Simulation summary

| Formula | Case | Functional | Remark | Reaction energy (final less initial state) [eV] |
|---|---|---|---|---|
| O vacancy near the interface of SiO₂ on the polar faces of GaN | 6.1 Å into the amorphous SiO2 from interface 1, the Ga face, (0001), of GaN against SiO2, total charge 0, reaction: Si-Si + a free H atom → Si• + H-Si, or a bridge of H | r²SCAN+rVV10 | one path at one site in one model; the start was held apart, and is no minimum; not checked against measurements | -1.91 |
| SiO₂ on biaxially strained Si₀.₇₅Ge₀.₂₅(110) (in-plane lattice constant of Si) | Si dangling bond (backed by three Si, a centre of the Pb family) near the interface, 0.7 Å into the Si0.75Ge0.25 from interface 2, total charge 0, reaction: Si-H + HF → Si-F + H2 | HISS | one path at one site in one model; an end point may not be fully relaxed; the path dips below its start; the products have a lower arrangement; not checked against measurements | 0.17 |
| O₂Ge≡Ge• centre near the GeO₂/Ge(001) interface, model 2 | 1.1 Å into the amorphous GeO2 from interface 1, total charge 0, reaction: Ge-H + H2O → Ge-OH + H2 | HISS | one path at one site in one model; an end point may not be fully relaxed; the path dips below its end; not checked against measurements | 0.42 |
| near-interface O dangling bond backed by a single Si, SiO₂ on Si₀.₅Ge₀.₅(001) strained to Si | 5.3 Å into the amorphous SiO2 from interface 1, total charge 0, reaction: O-H + H′2 → O-H′ + HH′ | r2SCAN meta-GGA | one path at one site in one model; the reactants have a lower arrangement; the products have a lower arrangement; the same calculation in HSE06 missed its lab check | -0.06 |
| •Si≡(Ge,O,Si) dangling bond near the interface of the HfO₂/SiO₂/Si₀.₅Ge₀.₅(001) stack with the Si₀.₅Ge₀.₅ strained to Si | 0.4 Å into the Si0.5Ge0.5 from interface 4, the lower (001) face of Si0.5Ge0.5 against SiO2, total charge 0, reaction: among the atoms of Si• + HF, a step that breaks Hf-F and forms Si-F | r²SCAN+rVV10 | one path at one site in one model; the reactants have a lower arrangement; the products have a lower arrangement; not checked against measurements | 0.84 |
| regular Si-O bond near the interface of SiO₂ on Si(001) | 0.7 Å into the amorphous SiO2 from interface 1, total charge 0, reaction: among the atoms of Si-O + HF, a step that breaks F-H and forms Si-F and O-H | HISS | one path at one site in one model; the reactants have a lower arrangement; not checked against measurements | 0.59 |